Calculated properties

Compound	System	Functional	Remark	²⁷Al isotropic hyperfine coupling constant [MHz]	²⁷Al anisotropic hyperfine constant b (A∥ = a + 2b) [MHz]
w-AlN	(Sc_Al–Ti_Al) defect complex, charge -1, spin 1, about Cs symmetry, nucleus: Al with 4 N at 1.85 to 1.92 Å, 3.27 Å from the atom with the most spin, mean of 2 alike	PBEsol on HSE06 geometries	the isotropic part lacks core polarization	3.05	0.28